Task: estimate the PET-OMAD-S (machine-learned potential) result for a Bi atom occupying a Sn lattice site (next to 2 C and 2 Ge) in triclinic SnSi2CGe2 (space group P1, #1) (1 in 6).
Answer: substitution energy 0.39 eV

Task: estimate the LDA result for the (110) surface plane of stishovite (SiO2) (14.8 Å film) (remark: doubtful: it includes the strain energy of another functional's geometry).
Answer: surface energy γ 1.67 J m-2
Experiment gives SiO2 (phase not stated) a mean surface energy of 0.3 J/m².

Task: estimate the PBEsol result for Pd4Se4Te3S (space group P1).
Answer: mean bond length at the Te site for 3-fold coordination 2.665 Å

Q: What does LDA give for orthorhombic TlInS2 (space group I222, #23)?
A: The hole effective mass (harmonic mean over directions) is 0.532 m_e.

Task: estimate the r2SCAN+rVV10 result for CdPbO2 (space group P4mm).
Answer: cell parameter a 4.210 Å, c-axis length 11.87 Å, ρ 8.323 g/cm^3, mean NN distance 2.269 Å and mean bond length at the Cd site for 4-fold coordination 2.193 Å

Q: What does revPBE give for Au3In (space group Pmmn)?
A: The DOS near E_F (about ±0.4 eV) is 0.323 states/eV per atom.

Q: What does PBEsol give for a Bi atom occupying a Ta lattice site in hexagonal ordered Ta0.5Nb0.5N (space group P-6m2, #187) (1 in 9)?
A: The substitution energy is 6.31 eV.

Task: estimate the PBE result for the (010) surface plane of orthorhombic Ba2PdO3 (space group Immm, #71) (4.1 Å film).
Answer: theoretical lowest direct bandgap 0.898 eV